formula, system, functional, remark, Bader charge of the reacting O atom at the transition state [e], Bader charge of the reacting Sn atom at the transition state [e], Bader charge of the reacting F atom at the transition state [e], Bader charge of the reacting H atom at the transition state [e]
α-cristobalite SiO2(101) with 4.9 single silanols per nm², "etch step (*O)2SnF2 + HF(g) → (*O)SnF3···*OH (HF adding across the Sn-O back bond; once the site has reacted with 1 HF; Sn in place of the reacting Si atom; the site also has a dative bond to *OH), 1.63 nm² cell", r²SCAN+rVV10, charges from the smooth valence density, -1.46, 2.68, -0.74, 0.70